{"compound": "amorphous SiO2 with 4.1 OH per nm²", "system": "reaction O-H* + Hf(NMe2)4 → O-Hf(NMe2)3* + HNMe2 (Hf(NMe2)4 = tetrakis(dimethylamido)hafnium) at a full inhibitor layer of butyl(dimethylamino)dimethylsilane (bound by SiMe2(nBu)(NMe2) + H* → SiC6H15* + C2H7N; 2.1 per nm²), less one molecule per cell,, 1.45 nm² cell, gas at 10 Pa", "method": "transition-state theory on r²SCAN+rVV10", "remark": "not checked against measurements; from a constrained structure, not a true saddle; one patch of a glass that a learned potential made; the slab has a lower form; with estimated vibrations", "Arrhenius activation energy of the reaction from the adsorbed state at 250 °C [eV]": 0.09, "log10(A / s⁻¹) for the reaction from the adsorbed state at 250 °C": 9.9, "log10(k/s⁻¹) from the adsorbed state at 250 °C": 9.0, "log10 of the backward rate constant (s⁻¹) at 250 °C": 2.6, "log10 of the probability of reaction per gas-surface collision at 250 °C": -0.5}
{"compound": "Pt substituting for one Nb atom at a depth of 0.7 Å in Si-terminated NbSi₂(101̄2)", "method": "rev-vdW-DF2", "remark": "this method missed its lab check on pure metals", "ΔE_sub (Pt from Pt(s), Nb to Nb(s)) [eV]": 0.00, "segregation energy E_seg with respect to the same type of site at a depth of 4.1 Å (negative if this site is favoured) [eV]": -1.49}
{"compound": "the reaction Al(C2H5)2F* → Al(C2H5)F* + C2H5* on Al/Ni-terminated NiAl(110)", "method": "r²SCAN+rVV10//rev-vdW-DF2", "remark": "this method puts whole depositions too far uphill", "ΔE_r (each adsorbed species calculated separately) [eV]": 0.06}
{"compound": "diamond-cubic Ge", "space_group": "Fd-3m", "system": "W on Ge's site, neutral, 2 unpaired electrons", "method": "DFT-r2SCAN", "W-Ge bond length (4 nearest Ge atoms) [angstrom]": 2.48, "stretching force constant between tungsten and each of its 4 nearest germanium atoms [eV/Å²]": 9.8}
{"compound": "gas-phase oxidative addition Rh(C2H4)Cp + H2 → RhH2(C2H4)Cp", "method": "PBE0-D3(BJ)//ωB97X-D3(BJ)", "remark": "the same calculation in ωB97M-V missed its lab check on activation energies", "TS enthalpy at 298 K relative to separated reactants (singlet pathway, step 2 of 2) [kJ/mol]": -68.9}
{"compound": "the gas-phase reaction RuCp2 + HF → RuCpF + CpH", "method": "ωB97M-V//PBE0-D3(BJ)", "remark": "not checked against measurements", "molar enthalpy of reaction, Δ_rH_m, at 298 K [kJ/mol]": 252.2, "reaction free energy at 298 K and 1 bar [kJ/mol]": 231, "reaction free energy at 500 K and 1 bar [kJ/mol]": 218, "reaction free energy at 700 K and 1 bar [kJ/mol]": 206}
{"compound": "the gas-phase dissociative ionization e⁻ + MoH2Cl4 → MoHCl4⁺ (rearranged) + H + 2 e⁻", "method": "PBE0-D3(BJ)//ωB97X-D3(BJ)", "remark": "not checked against measurements; the neutral has a lower form", "thermochemical threshold at 0 K [eV]": 9.54}
{"compound": "isolated neutral Nb–Pt atom pair", "system": "lowest-lying state found, classical elastic scattering, repulsive part of the interaction, vs. relative kinetic energy", "method": "scalar-relativistic PBE0", "remark": "not checked against measurements", "transport cross section at 100 eV [Å²]": 4.93, "transport cross section at 300 eV [Å²]": 3.33, "transport cross section at 1000 eV [Å²]": 1.98, "transport cross section at 3000 eV [Å²]": 1.11}
{"compound": "perfect crystal of fcc Cu", "system": "(111) planes pulled apart along their normal at 0 K, in-plane lattice constrained, no shear, smallest repeat cell with slip ruled out, positive for tension", "method": "DFT-r2SCAN", "normal stress at 30% strain [GPa]": 22.5}
{"compound": "the aqueous cleavage of the Si-Cl bond of Si(OSiH3)(OH)2-Cl (a cluster model of SiO2 with leftover Cl) by HF2⁻", "system": "3 further explicit waters, etchant at 1 mol/L, associative path", "method": "r²SCAN-D4/SMD//B3LYP-D4", "remark": "this method missed its lab check", "Gibbs free energy barrier at 25 °C (largest rise from the reactants or any preceding minimum) [kJ/mol]": 28.9, "decadic logarithm of the Eyring–Polanyi rate per bond in s⁻¹ at 25 °C with etchant at 1 mol dm⁻³": 7.7}
{"compound": "Ta(NH₂)Cl₂ adsorbate on an ε-TaN(101̄1) slab with N termination", "method": "rev-vdW-DF2", "total net Bader charge summed over the adsorbate atoms [e]": 0.10, "ΔΦ upon adsorption (1 adsorbate per 1.12 nm²) [eV]": 0.31, "maximum harmonic vibrational wavenumber of the adsorbate [cm-1]": 3448}
{"compound": "amorphous HfO2 with 6.7 OH per nm²", "system": "reaction O-H* + Zr(NMe2)4 → O-Zr(NMe2)3* + HNMe2 (Zr(NMe2)4 = tetrakis(dimethylamido)zirconium), 1.19 nm² cell", "method": "r²SCAN+rVV10", "remark": "not checked against measurements; one patch of a glass that a learned potential made", "ΔE_r for forming the adsorbed products from the non-interacting reactants [eV]": -2.14, "overall reaction energy, separated reactants to separated products [eV]": -1.01, "energy of the separated products relative to the separated reactants, with surface annealing [eV]": -2.07, "reaction energy for desorption of the gaseous product [eV]": 1.13}
{"compound": "non-crystalline In–Ga–Zn oxide with [In]:[Ga]:[Zn] = 4:2:3", "system": "O atom (bonded to 1 In and 2 Ga at 1.85 to 2.21 Å), quenched structure 2, no defects", "method": "DFT-r2SCAN", "remark": "such values missed their lab check; a learned potential made the glass", "¹⁷O C_Q [MHz]": 4.72, "EFG asymmetry parameter η": 0.47}
{"compound": "gas-phase silyl group transfer between AlH(CH₃)₂ and SiH₂Cl₂ producing Al(SiHCl₂)(CH₃)₂ and H₂", "method": "transition-state theory with Eckart tunneling on r²SCAN-D4//ωB97X-D3(BJ)", "remark": "not checked against measurements", "log₁₀ of the rate coefficient in cm³ molecule⁻¹ s⁻¹ at 100 °C in the high-pressure limit": -24.9, "log₁₀ of the rate coefficient in cm³ molecule⁻¹ s⁻¹ at 200 °C in the high-pressure limit": -22.8, "log₁₀ of the rate coefficient in cm³ molecule⁻¹ s⁻¹ at 300 °C in the high-pressure limit": -21.3, "log₁₀ of the rate coefficient in cm³ molecule⁻¹ s⁻¹ at 400 °C in the high-pressure limit": -20.3}
{"compound": "a-InZnO (In:Zn = 1:3)", "system": "O atom (bonded to 1 In and 4 Zn; to 1 In and 3 Zn without the defect; 3.36 Å from the defect) at an O vacancy (charge +2; the missing O was bonded to 2 In and 2 Zn; nearest metals In at 1.6 Å, Zn at 2.8 Å, In at 2.8 Å, Zn at 3.2 Å and Zn at 3.2 Å)", "method": "HSE06 on r²SCAN geometries", "remark": "such values missed their lab check; a learned potential made the glass; includes a lasting rearrangement of the glass", "¹⁷O C_Q [MHz]": 2.20}
{"compound": "Si(001)-(2×1):H surface with SB steps of the rebonded type, bare only at the reaction site", "system": "reaction Si(SiH3)4(g) → Si(SiH3)3* + SiH3* (dissociative adsorption) at two neighbouring rebonded atoms at a step's foot (bare Si and bare Si), 4.73 nm² surface cell", "method": "transition-state theory on HSE06-D3(BJ)//r²SCAN+rVV10", "remark": "r2SCAN+rVV10 missed its lab check on barriers; a barrierless path may exist", "log10 of the rate coefficient in s⁻¹ for crossing the barrier out of the adsorbed state at 400 °C": 9.4, "log10 of the rate coefficient in s⁻¹ for crossing the barrier out of the adsorbed state at 600 °C": 10.1, "log10 of the rate coefficient in s⁻¹ for crossing the barrier out of the adsorbed state at 800 °C": 10.6, "log10 of the rate coefficient in s⁻¹ for crossing the barrier out of the adsorbed state at 1000 °C": 10.9}
{"compound": "gas-phase dissociation ZrCpBr3⁻ → ZrBr3 + Cp⁻", "method": "ωB97M-V//ωB97X-D3(BJ)", "remark": "not checked against measurements", "E_diss at 0 K [eV]": 3.91}
{"compound": "cyclo[CH(SiI₃)CHCHCHCH] on the Si termination of tetragonal MoSi₂(112)", "method": "detailed balance with unit sticking on optB88-vdW//rev-vdW-DF2", "remark": "the same calculation in rev-vdW-DF2 missed its lab check on binding energies", "log10(k_des/s⁻¹) at 200 °C": -3.2, "log10(k_des/s⁻¹) at 300 °C": 0.8, "log10(k_des/s⁻¹) at 400 °C": 3.6}
{"compound": "an isolated pair of neutral B and Se atoms", "system": "lowest electronic state found, spin-unrestricted", "method": "scalar-relativistic r²SCAN", "spin-squared expectation value ⟨S²⟩ at 0.35 Å": 0.75, "spin-squared expectation value ⟨S²⟩ at 0.4 Å": 0.75, "spin-squared expectation value ⟨S²⟩ at 0.45 Å": 0.75, "spin-squared expectation value ⟨S²⟩ at 0.5 Å": 0.75, "spin-squared expectation value ⟨S²⟩ at 0.6 Å": 0.75, "spin-squared expectation value ⟨S²⟩ at 0.7 Å": 0.75}
{"compound": "amorphous Si₃N₄ with 4.3×10¹⁴ cm⁻² NH₂ and 4.3×10¹⁴ cm⁻² NH", "system": "reaction CHO2* + H2 → HCOOH + H* at a full inhibitor layer of HCOOH (bound by HCOOH + NH2* → CHO2* + NH3; 4.3 per nm²), supercell area 1.16 nm², p_gas = 10 Pa", "method": "transition-state theory on r²SCAN+rVV10", "remark": "this method missed its lab check on layers' densities and losses; its edge-sharing tetrahedra may be unusually reactive; one patch of a glass that a learned potential made; the slab has a lower form", "Arrhenius activation energy of the reaction from the adsorbed state at 250 °C [eV]": 1.97, "log10(A / s⁻¹) for the reaction from the adsorbed state at 250 °C": 10.4, "log10(k/s⁻¹) from the adsorbed state at 250 °C": -8.6, "log10 of the backward rate constant (s⁻¹) at 250 °C": 3.1, "log10 of the probability of reaction per gas-surface collision at 250 °C": -21.6}
{"compound": "the reaction C2H2* → CHC* + H* on Ni/Si-terminated NiSi(010) (axes b < a < c)", "method": "rev-vdW-DF2", "remark": "not checked against measurements", "ΔE_r (each adsorbed species calculated separately) [eV]": 0.63}
{"compound": "aqueous-phase attack of the HF₂⁻ ion that cleaves the Si–N bond of Si(OH)₂F-NHSiH₃ (a cluster representing silicon nitride)", "system": "associative attack at 1 molar etchant, with 3 more water molecules included explicitly", "method": "r²SCAN-D4/SMD//B3LYP-D4", "remark": "this method missed its lab check; ωB97M-V's Si-N barriers are far below those from measured etch rates", "Gibbs free energy barrier at 25 °C (largest rise from the reactants or any preceding minimum) [kJ/mol]": 26.0, "decadic logarithm of the Eyring–Polanyi rate per bond in s⁻¹ at 25 °C with etchant at 1 mol dm⁻³": 8.2}
{"compound": "isolated neutral Rb–W atom pair", "system": "ΔE = E_pair − ΣE_atom, lowest electronic state identified", "method": "scalar-relativistic r²SCAN", "remark": "not checked against measurements", "interatomic potential at 0.35 Å [eV]": 9296.6, "interatomic potential at 0.4 Å [eV]": 6373.7, "interatomic potential at 0.45 Å [eV]": 4497.9, "interatomic potential at 0.5 Å [eV]": 3209.8, "interatomic potential at 0.6 Å [eV]": 1681.4, "interatomic potential at 0.7 Å [eV]": 952.3}
{"compound": "regular Si-O bond near the interface of SiO2 on the polar faces of 4H-SiC", "system": "0.1 Å into the amorphous SiO2 from interface 1, the Si face, (0001), of 4H-SiC against SiO2, total charge 0, reaction: Si-O + H2O → Si-OH + H-O", "method": "r²SCAN+rVV10", "remark": "one path at one site in one model; the bonds that change differ from those named; more than one step, with one saddle converged; not checked against measurements", "TS energy referenced to the separated reactants, neutral site and gas-phase H₂O [eV]": 2.01}
{"compound": "Mo on Ta(110)-supported pseudomorphic bilayer Nb (one adatom)", "method": "r²SCAN+rVV10", "remark": "this method missed its lab check on metal adatoms; the added element's arrangement is assumed", "adatom binding energy relative to the free atom (negative = bound) [eV]": -4.276}
{"compound": "ZnSe (zinc(II) selenide)", "space_group": "#216", "system": "γ-line for a rigid shift of 1/6[112̄] on the (111) plane, glide set, p = 10×10²⁰ cm⁻³", "method": "DFT-r2SCAN", "remark": "not checked against measurements", "γ_us (normal relaxation only) [mJ/m²]": 625, "normalized displacement at the GSFE curve maximum, with atoms relaxed only normal to the fault plane": 0.5, "τ_max (relaxed only along the normal) [GPa]": 9.33, "generalized stacking fault energy (GSFE) at the end of the slip path, relaxed only normal to the fault plane [mJ/m²]": 20.0}
{"compound": "wurtzite Al₀.₇₅Sc₀.₂₅N alloyed with Mg and Ti at 8.33% and 8.33% of the cation sites, respectively", "system": "zero stress, one Al₂₈Sc₁₂Ti₄Mg₄N₄₈ special quasirandom structure (SQS), single-domain", "method": "r²SCAN+rVV10", "remark": "not checked against measurements", "piezoelectric tensor element e33 [C m⁻²]": 2.57, "piezoelectric tensor element e31 [C m⁻²]": -0.69, "piezoelectric tensor element e15 [C m⁻²]": -0.22, "thin-film piezoelectric stress constant e31,f (clamped) [C m⁻²]": -2.40}
{"compound": "an O vacancy in amorphous In-Ga oxide (In:Ga = 2:1)", "system": "180-atom sample no. 8", "method": "DFT-r2SCAN", "remark": "a learned potential made the glass; not checked against measurements; the RPA puts such levels lower in energy; the neutral vacancy may ionise in a larger cell", "energy of the conduction band minimum relative to the (+2/0) transition level, between each charge state's most favourable site [eV]": -0.62}
{"compound": "H interstitial in amorphous In-Ga-Zn-O (In:Ga:Zn = 2:1:1)", "system": "mean of the values at the individual sites", "method": "HISS", "remark": "a learned potential made the glass; not checked against measurements; leaves out levels buried in the valence band, so may be too shallow; some of its traps are shallow in r2SCAN, and may ionise in a larger cell", "filled Kohn-Sham defect level relative to the conduction band minimum (charge -1, as a hydroxyl beside two trapped electrons) [eV]": -1.25}
{"compound": "decomposition of chemisorbed or physisorbed C₂H₆ to surface-bound C₂H₅ and H on Hf/N-terminated HfN(100)", "method": "harmonic transition-state theory on rev-vdW-DF2", "remark": "this method missed its lab check on barriers; the program warned about an electronic state", "200 °C forward rate constant, log10(k/s⁻¹)": -0.2, "300 °C forward rate constant, log10(k/s⁻¹)": 1.9, "400 °C forward rate constant, log10(k/s⁻¹)": 3.3, "log10 of the backward rate constant in site⁻¹ s⁻¹ at 300 °C and unit coverages": 0.1, "log10 of the reaction probability per incident gas molecule at 300 °C": -10.3}
{"compound": "rock-salt magnesia", "system": "nearest-neighbor N_O–V_O pair, ground-state configuration in each charge state", "method": "DFT-r2SCAN", "remark": "not checked against measurements", "algebraically smallest eigenvalue of P_ij, the elastic dipole tensor, in the -1 charge state with E_F at the valence-band edge (positive if the crystal expands) [eV]": 6.7, "P_2 (principal elastic dipole components ordered P_1 ≤ P_2 ≤ P_3, positive = expansive), q = -1, E_F = E_VBM [eV]": 7.3, "maximum eigenvalue of the elastic dipole tensor P_ij for q = -1 and E_F = E_VBM (positive = expansive) [eV]": 7.5}
{"compound": "isolated neutral Mg–Zn atom pair", "system": "most stable electronic state found within the spin-unrestricted approach", "method": "scalar-relativistic r²SCAN", "spin-squared expectation value ⟨S²⟩ at 1.1 Å": 2.01, "spin-squared expectation value ⟨S²⟩ at 1.2 Å": 2.01, "spin-squared expectation value ⟨S²⟩ at 1.3 Å": 2.01, "spin-squared expectation value ⟨S²⟩ at 1.4 Å": 2.01, "spin-squared expectation value ⟨S²⟩ at 1.5 Å": 2.01, "spin-squared expectation value ⟨S²⟩ at 1.6 Å": 2.01}